Calculated properties

* AlNb2N (P6_3/mmc, no. 194): r²SCAN D_calc 6.754 g cm⁻³, average nearest-neighbor distance 2.356 Å, a-axis lattice constant 2.986 Å, unit cell dimension c 14.45 Å, avg. NN distance at the Nb site (3 neighbors) 2.196 Å
* RuPtW (P4/nmm, no. 129): r²SCAN D_calc 17.85 g cm⁻³, average nearest-neighbor distance 2.663 Å, a-axis lattice constant 2.717 Å, unit cell dimension c 12.10 Å, avg. NN distance at the Ru site (12 neighbors) 2.713 Å